First-principles data

Zn-site-doped ZnTe (F-43m) with 5.6×10²⁰ Na atoms per cm³ (3.12% of that sublattice) (r2SCAN+rVV10-optimized lattice of the undoped material, ordered uncharged dopants) was studied in r2SCAN meta-GGA (remark: the same calculation in HSE06 missed its lab check), where its effect of spin-orbit interaction on the optical effective mass m*$_{opt}$ (pure host, rigid bands, equal hole count) equals 13 %.
Within r2SCAN on r2SCAN+rVV10 geometries, γ-InSe (R3m) with 2 at.% of the Se sublattice occupied by P (3.4×10^20 cm^-3) (bulk layered crystal, periodic array of neutral dopants, site beside 3 In (in its layer's lower half, along z), at the undoped r2SCAN+rVV10 lattice, site symmetry 3m) (remark: the same calculation in HSE06 missed its lab check; another form is close in energy, and other methods may prefer it) is found to have an effect of spin-orbit interaction on the optical effective mass m*$_{opt}$ (pure host, rigid bands, equal hole count) of 1 %.